Calculations on an In atom (neighbours O at 2.05, 2.11, 2.11, 2.22 and 2.26 Å; nearest metal Ga at 2.91 Å; 2.28 Å from the defect) at an O vacancy (charge +2; the missing O was bonded to 1 In and 2 Ga; nearest metals In at 2.3 Å, Ga at 2.3 Å, Ga at 2.4 Å, In at 2.9 Å and In at 3.4 Å) in amorphous mixed oxide of indium, gallium and zinc in the atomic proportions 3:2:1 with DFT (r2SCAN) (remark: not checked against measurements; a learned potential made the glass; includes a lasting rearrangement of the glass; without the cell's charged background, about 0.2 eV higher per unit of positive charge; with the core hole its sign may differ) yield an initial-state In 1s binding-energy shift (relative to its element's mean in the defect-free film) of 0.56 eV and an initial-state In 1s binding-energy shift (relative to the same atom without the defect) of 0.61 eV. Calculations on an In atom (bonded to 6 O; 2.33 Å from the defect) at interstitial H (charge -1; as a hydroxyl; nearest metals In at 2.3 Å, Zn at 2.5 Å, In at 2.5 Å, In at 2.7 Å and Zn at 3.0 Å) in amorphous In-Ga-Zn oxide (In:Ga:Zn = 5:1:3) with DFT (r2SCAN) (remark: not checked against measurements; a learned potential made the glass; metals trap two of the electrons, and in HSE06 such forms are almost never as stable as charge +1; includes a lasting rearrangement of the glass; without the cell's charged background, about 0.2 eV higher per unit of positive charge; with the core hole its sign may differ) yield an initial-state In 1s binding-energy shift (relative to its element's mean in the defect-free film) of 0.17 eV and an initial-state In 1s binding-energy shift (relative to the same atom without the defect) of 0.21 eV. With DFT (r2SCAN), we obtain for an In atom (bonded to 5 O; 3.35 Å from the defect) at an O vacancy (charge +2; the missing O was bonded to 1 In and 2 Zn; nearest metals Zn at 2.1 Å, Zn at 2.1 Å, In at 2.5 Å, In at 3.4 Å and Zn at 3.5 Å) in amorphous oxide of In and Zn in the atomic ratio 1:1 (remark: not checked against measurements; a learned potential made the glass; without the cell's charged background, about 0.2 eV higher per unit of positive charge; with the core hole its sign may differ) an initial-state In 1s binding-energy shift (relative to its element's mean in the defect-free film) of 0.11 eV and an initial-state In 1s binding-energy shift (relative to the same atom without the defect) of 0.08 eV. Calculations on an In atom (bonded to 5 O; 3.37 Å from the defect) at interstitial H (charge +1; as a hydroxyl; nearest metals Zn at 2.3 Å, Zn at 2.4 Å, Zn at 2.6 Å, Zn at 2.6 Å and Zn at 2.6 Å) in amorphous oxide of In and Zn in the atomic ratio 1:2 with DFT (r2SCAN) (remark: not checked against measurements; a learned potential made the glass; without the cell's charged background, about 0.2 eV higher per unit of positive charge; with the core hole its sign may differ) yield an initial-state In 1s binding-energy shift (relative to its element's mean in the defect-free film) of -0.04 eV and an initial-state In 1s binding-energy shift (relative to the same atom without the defect) of 0.04 eV.